| formula | symmetry | functional | remark | harmonic mean of the directional hole effective masses [mₑ] |
|---|---|---|---|---|
| F6PdRb2 | Fm-3m, No. 225 | LDA (VWN) | doubtful | 6.526 |
| AsNb2O10Ta | P-4, No. 81 | PBE | doubtful | 2.301 |